DFT results

water-solvated [TiCl3(H2O)3] complex, octahedral, spin multiplicity 2; B3LYP-D4/C-PCM with no outer waters; minimum bond length r_min(Ti–Cl): 2.321 angstrom; longest Ti–Cl bond distance: 2.413 angstrom; length of the shortest Ti–OH₂ bond: 2.109 angstrom; longest Ti–O(aqua) distance: 2.188 angstrom